DFT results

When SrLaTl₂ (P4/mmm, tetragonal) is calculated with DFT-r2SCAN, the magnetic moment per atom is 0.0 μB per atom.